First-principles data

single TiOF$_{2}$ sheet adopting the NbOI$_{2}$ crystal structure, paraelectric reference structure, own optimized lattice constants | DFT (LDA) (remark: not checked against measurements; the polar form is unstable) | energy relative to the polar phase: 69.07 meV per 8-atom cell
monolayer of NbOI$_{2}$-type TaOClBr (Cl and Br on alternate bridges, with the metals paired across Cl), in a form with the metals paired across the other halogen, from a polar start, on its own relaxed lattice | DFT-r2SCAN (remark: not checked against measurements; it has no polar well) | energy relative to the polar phase: -3.59 meV per 8-atom cell